DFT results

LC-ωPBE + transition-state theory with a kT/h prefactor run on dangling bond on a Si atom back-bonded to two Si atoms and one O atom near the HfO2/SiO2/Si(001) interface (model 2), 0.5 Å into the Si from interface 1, the upper (001) face of Si against SiO2, total charge 0, reaction: Si• + H2 → Si-H + H (remark: one path at one site in one model; the released atom ends up bonded, not free; the same calculation in HSE06 missed its lab check) finished: log10 of the zero-point-corrected forward rate per second (at 125 °C) = -0.9, log10 of the zero-point-corrected forward rate per second (at 400 °C) = 5.0, log10 of the zero-point-corrected reverse rate per second (at 125 °C) = -13.4, log10 of the zero-point-corrected reverse rate per second (at 400 °C) = -2.4
r²SCAN + transition-state theory with a kT/h prefactor run on a regular In-O bond near the interface of amorphous Al2O3 on amorphous InGaZn4O7, 2.0 Å into the amorphous InGaZn4O7 from interface 2, total charge 0, reaction: In-O + H2 → In-H + H-O (remark: one path at one site in one model; not checked against measurements) finished: log10 of the zero-point-corrected forward rate per second (at 125 °C) = 3.3, log10 of the zero-point-corrected forward rate per second (at 400 °C) = 7.5, log10 of the zero-point-corrected reverse rate per second (at 125 °C) = 8.1, log10 of the zero-point-corrected reverse rate per second (at 400 °C) = 10.3
HISS + transition-state theory with a kT/h prefactor run on V_O near the amorphous-Al2O3/ZnO(11-20) interface, 1.7 Å into the amorphous Al2O3 from interface 1, total charge +1, reaction: H in the O vacancy → the vacancy + H on a nearby anion (remark: one path at one site in one model; not checked against measurements) finished: log10 of the zero-point-corrected forward rate per second (at 125 °C) = -16.8, log10 of the zero-point-corrected forward rate per second (at 400 °C) = -4.5, log10 of the zero-point-corrected reverse rate per second (at 125 °C) = 10.9, log10 of the zero-point-corrected reverse rate per second (at 400 °C) = 12.0
r²SCAN + transition-state theory with a kT/h prefactor run on a regular Si-O bond near the interface of SiO2 on Si0.5Ge0.5(001) strained to Si, 0.6 Å into the Si0.5Ge0.5 from interface 1, total charge 0, reaction: Si-O + H2 → Si-H + H-O (remark: one path at one site in one model; the reactants have a lower arrangement; not checked against measurements) finished: log10 of the zero-point-corrected forward rate per second (at 125 °C) = -16.5, log10 of the zero-point-corrected forward rate per second (at 400 °C) = -4.2
r²SCAN+rVV10 + transition-state theory with a kT/h prefactor run on •C≡Si_3 centre near the polar-face 4H-SiC/SiO2 interface, 0.8 Å into the 4H-SiC from interface 2, the C face, (000-1), of 4H-SiC against SiO2, total charge 0, reaction: C• + NH3 → C-NH2 + H (remark: one path at one site in one model; not checked against measurements) finished: log10 of the zero-point-corrected forward rate per second (at 125 °C) = -25.3, log10 of the zero-point-corrected forward rate per second (at 400 °C) = -9.4, log10 of the zero-point-corrected reverse rate per second (at 125 °C) = 1.2, log10 of the zero-point-corrected reverse rate per second (at 400 °C) = 6.2
r²SCAN + transition-state theory with a kT/h prefactor run on •Ga≡N3 defect near the interface of Si3N4 on polar-face Al0.25Ga0.75N, 0.6 Å into the Al0.25Ga0.75N from interface 1, the metal face, (0001), of Al0.25Ga0.75N against Si3N4, total charge 0, reaction: Ga-H + H′2 → Ga-H′ + HH′ (remark: one path at one site in one model; the bonds that change differ from those named; not checked against measurements) finished: log10 of the zero-point-corrected forward rate per second (at 125 °C) = 0.7, log10 of the zero-point-corrected forward rate per second (at 400 °C) = 5.9, log10 of the zero-point-corrected reverse rate per second (at 125 °C) = 0.7, log10 of the zero-point-corrected reverse rate per second (at 400 °C) = 5.9
HSE06 + transition-state theory with a kT/h prefactor run on an O vacancy near the interface of amorphous HfO2 on amorphous InGaZnO4, 6.7 Å into the amorphous InGaZnO4 from interface 2, total charge 0, reaction: the O vacancy + H2 → 2 H on its cations (remark: one path at one site in one model; may include a change elsewhere in the stack; the reactants have a lower arrangement; not checked against measurements) finished: log10 of the zero-point-corrected forward rate per second (at 125 °C) = 4.1, log10 of the zero-point-corrected forward rate per second (at 400 °C) = 7.9
r²SCAN+rVV10 + transition-state theory with a kT/h prefactor run on Si DB (Si_3 back-bonded) near SiO2/Si0.75Ge0.25(001), with Si0.75Ge0.25 strained to Si, 0.8 Å into the Si0.75Ge0.25 from interface 2, total charge 0, reaction: Si-H + H2O → Si-OH + H2 (remark: one path at one site in one model; not checked against measurements) finished: log10 of the zero-point-corrected forward rate per second (at 125 °C) = -0.6, log10 of the zero-point-corrected forward rate per second (at 400 °C) = 5.2, log10 of the zero-point-corrected reverse rate per second (at 125 °C) = -4.5, log10 of the zero-point-corrected reverse rate per second (at 400 °C) = 2.8
HISS + transition-state theory with a kT/h prefactor run on oxygen vacancy near the GeO2/Ge(001) interface, 5.1 Å into the amorphous GeO2 from interface 2, total charge 0, reaction: Ge-Ge + H2 → Ge-H + H-Ge (remark: one path at one site in one model; may include a change elsewhere in the stack; not checked against measurements) finished: log10 of the zero-point-corrected forward rate per second (at 125 °C) = -8.2, log10 of the zero-point-corrected forward rate per second (at 400 °C) = 0.6, log10 of the zero-point-corrected reverse rate per second (at 125 °C) = -23.3, log10 of the zero-point-corrected reverse rate per second (at 400 °C) = -8.3
r²SCAN+rVV10 + transition-state theory with a kT/h prefactor run on interfacial Si dangling bond (O₂Si back-bonds) at the Si(110)/SiO2 interface, 1.4 Å into the amorphous SiO2 from interface 1, total charge 0, reaction: Si-H + HF → Si-F + H2 (remark: one path at one site in one model; not checked against measurements) finished: log10 of the zero-point-corrected forward rate per second (at 125 °C) = -3.7, log10 of the zero-point-corrected forward rate per second (at 400 °C) = 3.3
RPBE + transition-state theory with a kT/h prefactor run on an O vacancy near the interface of amorphous Al2O3 on amorphous InGaZnO4, 1.6 Å into the amorphous InGaZnO4 from interface 2, total charge 0, reaction: the O vacancy + H2 → 2 H on its cations (remark: one path at one site in one model; not checked against measurements) finished: log10 of the zero-point-corrected forward rate per second (at 125 °C) = -1.4, log10 of the zero-point-corrected forward rate per second (at 400 °C) = 4.7, log10 of the zero-point-corrected reverse rate per second (at 125 °C) = 2.2, log10 of the zero-point-corrected reverse rate per second (at 400 °C) = 6.8
r²SCAN + transition-state theory with a kT/h prefactor run on a Ge dangling bond (backed by two Ge and one O) near the interface of Al2O3 on Ge(001), 0.3 Å into the Ge from interface 2, the lower (001) face of Ge against Al2O3, total charge +1, reaction: Ge-H → bare Ge + H in a nearby bond (remark: one path at one site in one model; a route with other bond changes is lower; a carrier stays in the bands, so the reacting atoms have another charge; not checked against measurements) finished: log10 of the zero-point-corrected forward rate per second (at 125 °C) = -8.6, log10 of the zero-point-corrected forward rate per second (at 400 °C) = 0.4, log10 of the zero-point-corrected reverse rate per second (at 125 °C) = 8.9, log10 of the zero-point-corrected reverse rate per second (at 400 °C) = 10.8
r²SCAN + transition-state theory with a kT/h prefactor run on oxygen vacancy near the a-HfO2/a-SiO2 interface, 0.3 Å into the amorphous HfO2 from interface 1, total charge +1, reaction: H in the O vacancy → the vacancy + H on a nearby anion (remark: one path at one site in one model; not checked against measurements) finished: log10 of the zero-point-corrected forward rate per second (at 125 °C) = -13.8, log10 of the zero-point-corrected forward rate per second (at 400 °C) = -2.6
r²SCAN+rVV10 + transition-state theory with a kT/h prefactor run on oxygen vacancy near the Si4O5N2/Si(001) interface, 1.9 Å into the amorphous Si4O5N2 from interface 1, total charge 0, reaction: Si-Si + H2 → Si-H + H-Si (remark: one path at one site in one model; not checked against measurements) finished: log10 of the zero-point-corrected forward rate per second (at 125 °C) = -9.1, log10 of the zero-point-corrected forward rate per second (at 400 °C) = 0.1, log10 of the zero-point-corrected reverse rate per second (at 125 °C) = -12.3, log10 of the zero-point-corrected reverse rate per second (at 400 °C) = -1.8
HSE06 + transition-state theory with a kT/h prefactor run on silicon dangling bond back-bonded to one oxygen and two germanium atoms near the interface of HfO2/SiO2 on Si0.75Ge0.25(001) biaxially strained to match silicon, 0.4 Å into the Si0.75Ge0.25 from interface 4, the lower (001) face of Si0.75Ge0.25 against SiO2, total charge 0, reaction: Si• + H2O → Si-OH + H (remark: one path at one site in one model; the molecule starts bonded to another atom; the released atom ends up bonded, not free; more than one step, with one saddle converged; not checked against measurements) finished: log10 of the zero-point-corrected forward rate per second (at 125 °C) = -7.3, log10 of the zero-point-corrected forward rate per second (at 400 °C) = 1.2
HISS + transition-state theory with a kT/h prefactor run on a regular Ga-O bond near the interface of amorphous Al2O3 on amorphous In3GaZn2O8, 0.4 Å into the amorphous Al2O3 from interface 1, total charge 0, reaction: Ga-O + HF → Ga-F + H-O (remark: one path at one site in one model; an end point may not be fully relaxed; not checked against measurements) finished: log10 of the zero-point-corrected forward rate per second (at 125 °C) = 10.7, log10 of the zero-point-corrected forward rate per second (at 400 °C) = 11.8, log10 of the zero-point-corrected reverse rate per second (at 125 °C) = 10.9, log10 of the zero-point-corrected reverse rate per second (at 400 °C) = 12.0